DFT results

gas-phase reaction Sr(iPrCp)2 → Sr(iPrCp) + iPrCp by ωB97M-V//PBE0-D3(BJ) (remark: not checked against measurements) → bond strength as the dissociation enthalpy at T = 298 K 381.7 kJ mol⁻¹, Gibbs free energy of reaction at 298 K and 1 bar 320 kJ mol⁻¹, Gibbs free energy of reaction at 500 K and 1 bar 275 kJ mol⁻¹, Gibbs free energy of reaction at 700 K and 1 bar 231 kJ mol⁻¹
surface reaction cyclo[CCH(O)CHCHCHCH](ads) → cyclo[CCH(O)CCHCHCH](ads) + H(ads) on Mo(111) by r2SCAN+rVV10//rev-vdW-DF2 (remark: the same calculation in rev-vdW-DF2 missed its lab check) → activation energy from the adsorbed reactant 0.93 eV